{"formula": "Ni13Dy3B2", "sg": "P6/mmm, hexagonal", "xc": "r²SCAN", "Dy 5d PDOS per atom integrated over occupied states": 2.3, "occupied Dy 5d band centre relative to EF [eV]": -2.97, "Ni 3d PDOS per atom integrated over occupied states": 8.8, "occupied Ni 3d band centre relative to EF [eV]": -2.09, "B 2p PDOS per atom integrated over occupied states": 2.7, "occupied B 2p band centre relative to EF [eV]": -4.50}